DFT results

Sr2AuN [R-3m] was studied in HSE06 hybrid DFT, where its calculated band gap equals 1.23 eV. cinnabar-type HgSe (+3% biaxial strain in the (11-20) plane, other dimensions held) was studied in rVV10, where its lowest optical phonon at the zone centre (negative if imaginary) equals 26.35 cm⁻¹. Within PBEsol+SOC, AuNi5 [Cmmm] is found to have a density of states within about 0.4 eV of the Fermi level of 1.538 states/eV per atom, a largest spin moment on one atom of 0.563 μB and a largest orbital moment on one atom, in size of 0.041 μB. MgRh3B [Pm-3m] was studied in r2SCAN meta-GGA, where its phonon-limited resistivity at 300 K equals 21.0 μΩ cm. SrMgAu2Sn2 [P-3m1] (on the lattice of SrMgAu2Ga2) was studied in r2SCAN meta-GGA (remark: without LO-TO splitting), where its top optical phonon equals 236 cm-1. Within r2SCAN meta-GGA, Mg2CdZnS4 [P3m1] (remark: without LO-TO splitting) is found to have a top optical phonon of 399 cm-1. Within TASK, In2GaAsBi2 [Imm2] is found to have a density of states within about 0.2 eV of the Fermi level of 0.026 states/eV per atom. Within r2SCAN meta-GGA, RbPbI3 [Pnma] is found to have a highest zone-centre vibration of the computed cell of 118.7 cm⁻¹. Within PET-MAD-S 1.6 (machine-learned potential), Mo3WO12 [P1] is found to have a lowest optical phonon at the zone centre (negative if imaginary) of 63.55 cm⁻¹. Within PET-MAD-S 1.6+D3(BJ) (machine-learned potential), CsKSeF6 [P312] is found to have an energy of formation of -2.39 eV/atom. Sc2Te [P4/nmm] was studied in r2SCAN meta-GGA (remark: doubtful: it relaxed to a cell whose proportions differ from the given one's by over 8%), where its bulk modulus equals 33 GPa. GeZr2O6 [Cm] was studied in BLYP (remark: doubtful), where its hole mass (harmonic mean over directions) equals 2.686 m_e. CsRbH2 [R3m] was studied in optB88-vdW, where its bulk modulus equals 12 GPa. Within TM, D022 TaPd3 is found to have a density of states within about 0.2 eV of the Fermi level of 0.354 states/eV per atom and a mean Fermi velocity of 5.324 10⁵ m/s. Within r2SCAN meta-GGA, Ca4Pt [Pm-3m] (on the lattice of Ca4Ni) is found to have a density of states within about 0.2 eV of the Fermi level of 0.627 states/eV per atom. Within DFT (PBEsol), Mg2CdZnSe4 [P-42m] (on the lattice of Mg2CdZnS4) (remark: without LO-TO splitting) is found to have a top optical phonon of 369 cm-1. Within HSE03, Cu2IrAg [P4/mmm] is found to have a volume of 13.7 Å³/atom. Within DFT (PBEsol), In4BP5 [R3m] (on the lattice of Ga4BP5) is found to have a density of states within about 0.2 eV of the Fermi level of 0.072 states/eV per atom. rutile-type RuO2 was studied in rSCAN, where its density of states within about 0.2 eV of the Fermi level equals 0.523 states/eV per atom. Within r2SCAN meta-GGA, Ga4Al4P3As5 [Cm] is found to have a mean distance from the Ga site to its 4 nearest neighbours of 2.432 Å. La2CdCuSi2 [P-6m2] was studied in DFT (PBEsol), where its volume equals 22.4 Å³/atom. Within PET-OMAD-S (machine-learned potential), Nb2Si3C5 [R3m] is found to have a lowest optical phonon at the zone centre (negative if imaginary) of 54.53 cm⁻¹. InGa5ScP7 [R3m] was studied in SG4, where its volume equals 21.4 Å³/atom. Pd8Ga [I4/mmm] was studied in HSE06 hybrid DFT, where its volume equals 14.8 Å³/atom. KTaSe2 [P-6m2] was studied in HSE06 hybrid DFT, where its calculated smallest direct gap equals 1.387 eV. Within vdW-DF, Na2LiRhCl6 [R3] is found to have an elastic constant C33 of 24.82 GPa, an elastic constant C44 of 6.69 GPa, a Poisson's ratio (Hill average) of 0.274, a longitudinal speed of sound in a polycrystal of 3.502 km/s, a transverse speed of sound in a polycrystal of 1.955 km/s and an elastic Debye temperature of 221.3 K. Within OFR2, HgTl2SnI4 [C2/m] is found to have a mean electron mass of 0.29 m_e. CaAg2Sn3 [P6/mmm] was studied in BLYP, where its energy of formation equals -0.03 eV/atom. Within MS-PBEl, Hf3Ti2In [Cmmm] is found to have a volume of 20.2 Å³/atom. ScRuNiZn [Pmmm] was studied in DFT (PBEsol), where its lowest optical phonon at the zone centre (negative if imaginary) equals 123.4 cm⁻¹. Al2B3N5 [I-4m2] (at 8 GPa) was studied in WC, where its calculated smallest direct gap equals 3.223 eV. NbSn2 [I4/mmm] was studied in DFT (PBEsol), where its density of states within about 0.2 eV of the Fermi level equals 0.383 states/eV per atom, its mean Fermi velocity equals 5.880 10⁵ m/s, its Drude plasma energy (mean over directions) equals 4.364 eV, its Drude plasma energy (in the basal plane) equals 4.716 eV, its Drude plasma energy (along c) equals 3.557 eV and its resistivity times mean free path, ρλ (mean over directions) equals 17.11 10⁻¹⁶ Ω m².